Calculated properties

HSEsol gives W₃Nb₂Si₃C₈ [P3m1] an elastic stiffness coefficient c33 of 440.9 GPa, an elastic stiffness coefficient c44 of 35.83 GPa and a Poisson's ratio from the Hill-averaged bulk and shear moduli of 0.365.
SG4 predicts that Al₂InAsSb₂ [Imm2] (remark: doubtful: it includes the strain energy of another functional's geometry) has a heat of formation of -0.10 eV atom⁻¹.